DFT results

We ran r²SCAN+U on Cd2Mn3O8 (space group C2/m, #12) and found that its H intercalation capacity is 103 mAh/g and its strain ε_max after filling with H is 9.0 %.